First-principles data

Ga$_3$Pd$_2$La(11$\bar{2}$0) slab (P6/mmm) / r²SCAN / WF 4.0 eV
CuHf$_2$N (Cmcm), neutral V$_\text{N}$ / r²SCAN / net magnetic moment of the vacancy supercell relative to the pristine supercell 0.00 μB
TaBaRbS$_4$ (Pnma), gap: HSE06, wavelength: 589, thickness: 500 / r²SCAN / theoretical Kane parameter E$_p$ for the transition across the lowest direct bandgap 0.63 eV
1T-TiSeS / r2SCAN+D4 / compression modulus 36 GPa